First-principles data

LiHSe (Cc); DD-RSH-CAM; calculated widest gap near the Fermi level: 5.088 eV; calculated gap between filled and empty levels: 5.088 eV
CsPH (P1), Rb atom occupying a Cs lattice site (10-fold site), substituted fraction x = 1/12; LDA (remark: doubtful: it includes the strain energy of another functional's geometry); substitution energy: 0.18 eV
TiPt<sub>6</sub>Ga (P4/mmm), neutral interstitial He, supercell size: 32 atoms; r²SCAN; density of states within about 0.4 eV of the Fermi level: 0.444 states/eV per atom
In<sub>5</sub>AlAs<sub>6</sub> (P-1), neutral vacancy on the In sublattice (site 3 of 3), vs. pure elements, 36 atoms/cell; rMS-RPBEl (remark: doubtful: it includes the strain energy of another functional's geometry); defect formation energy: 1.26 eV
NaCrSe<sub>2</sub>(11-20) (R3m), film 9.3 angstroms in thickness; r2SCAN+rVV10; largest spin moment on one atom: 3.128 μB
TiNbZn4 (F-43m), neutral B interstitial, 24-atom cell; r²SCAN; density of states within about 0.4 eV of the Fermi level: 0.699 states/eV per atom
TiWN<sub>2</sub> (P3m1), neutral vacancy on the N sublattice (next to 4 W), supercell size: 32 atoms; PBEsol (remark: doubtful: the cell isn't fully relaxed); density of states within about 0.4 eV of the Fermi level: 0.514 states/eV per atom
TaAs<sub>2</sub> (C2/m), Zr atom occupying a Ta lattice site, 6.25% Zr doping; HSE06; calculated gap between filled and empty levels: 0.000 eV
NiN<sub>2</sub>S<sub>2</sub> (C2/m), P atom occupying a S lattice site, 25% P doping; r2SCAN+D3(BJ); lattice constant a: 5.903 Å; lattice constant b: 3.374 Å; mean distance from the doped site to its 3 nearest neighbours: 2.186 Å
In<sub>2</sub>GaAl<sub>3</sub>Sb<sub>6</sub> (Pmm2); HSE06; calculated widest gap near the Fermi level: 1.144 eV; calculated gap between filled and empty levels: 1.144 eV
AsSeCl (P63mc); LDA; elastic constant C13: 15.89 GPa; elastic constant C33: 38.45 GPa; elastic constant C44: 12.71 GPa; Poisson's ratio (Hill average): 0.257
HfPtPb, (110) film, about 11 Å thick, with tin in place of the outermost lead; PBEsol; work function: 4.44 eV